Computed values

According to r2SCAN, Bi2MgMnO6 [P21/c] has a net moment of 0.00 μB/atom.
According to r2SCAN+rVV10, beta-sodium disulphide has a net moment of 0.00 μB/atom.
At the r2SCAN level, In2S3 [R-3c] shows a net moment of 0.00 μB/atom.
According to r2SCAN+U, monoclinic La5Mo2O12 [C2] has a net moment of 0.00 μB/atom.
At the r2SCAN+rVV10 level, MgGa2GeN4 [I-42m] shows a net moment of 0.00 μB/atom.
According to HSE06, tetragonal Cd2GeO4 (cadmium orthogermanate) [P4322] has a net moment of 0.00 μB/atom.
At the HSE06 level, wurtzite-stannite Cu2ZnGeS4 [Pmn21] shows a net moment of 0.00 μB/atom.
At the HSE06 level, GaAl7N8 [Cm] shows a net moment of 0.00 μB/atom.
According to HSEsol, cubic BiRhTe [P213] has a net moment of 0.00 μB/atom.
At the HSEsol level, orthorhombic BiInTe [Pnma] shows a net moment of 0.00 μB/atom.
At the r2SCAN+rVV10 level, Ga2Sb2C4N2H16S7 [C2/c] shows a net moment of 0.00 μB/atom.
At the HSEsol level, tetragonal SnMoO4 [I41md] shows a net moment of 0.33 μB/atom.
According to r2SCAN, orthorhombic Pb8Ti8O23 [Pmm2] has a net moment of 0.00 μB/atom.
At the r2SCAN level, rhombohedral KBaYB6O12 [R3] shows a net moment of 0.00 μB/atom.
According to r2SCAN+rVV10, Mg2Ga2Te5 [P-3m1] has a net moment of 0.00 μB/atom.
According to r2SCAN, monoclinic Sc6Ni2N [P21/c] has a net moment of 0.00 μB/atom.
According to r2SCAN, tetragonal Hf4Se [I-42d] has a net moment of 0.00 μB/atom.
At the r2SCAN level, alpha-trigermanium tetranitride shows a net moment of 0.00 μB/atom.
According to r2SCAN+rVV10, cubic AuSb [Fm-3m] has a net moment of 0.00 μB/atom.
According to r2SCAN+rVV10, cubic thorium(IV) oxide has a net moment of 0.00 μB/atom.
According to r2SCAN+rVV10, tetragonal CeSiO4 (cerium(IV) orthosilicate) [I41/amd] has a net moment of 0.00 μB/atom.
At the r2SCAN level, triclinic Ti3Sn2O10 [P1] shows a net moment of 0.00 μB/atom.
According to vdW-DF3-opt2, rhombohedral Sc2SnTe4 [R-3m] has a net moment of 0.00 μB/atom.
At the r2SCAN+rVV10 level, trigonal ordered Ga0.5Al0.5N [P3m1] shows a net moment of 0.00 μB/atom.
At the r2SCAN level, monoclinic ordered NiGe0.75Si0.25 [P21/m] shows a net moment of 0.00 μB/atom.
At the PBE0 level, pyrochlore yttrium dititanate shows a net moment of 0.00 μB/atom.
At the r2SCAN level, tetragonal TiPd2Al3 [P4/mmm] shows a net moment of 0.00 μB/atom.
According to r2SCANh, chalcopyrite copper aluminium disulphide [I-42d] has a net moment of 0.00 μB/atom.
According to revTPSS, Heusler Ni2TaAl has a net moment of 0.00 μB/atom.
According to r2SCAN, orthorhombic LaIrGe2 [Cmcm] has a net moment of 0.00 μB/atom.
At the r2SCAN level, rhombohedral Cu4Zn3Ga2 [R-3m] shows a net moment of 0.00 μB/atom.
At the HSE06+D3 level, orthorhombic Y2HfO5 [Cmcm] shows a net moment of 0.00 μB/atom.